DFT results

bare Ru(0001), surface Ru atom (bonded to H and 9 Ru; level with the adsorbate-free surface's top heavy atom) beside intact adsorbed Hf(NEtMe)4, coverage 0.63 per nm² by r2SCAN on r2SCAN+rVV10 geometries → initial-state Bader charge of Ru (no core hole) -0.01 e, Bader atomic charge q(Ru) in the core-hole final state, hole charge counted -0.28 e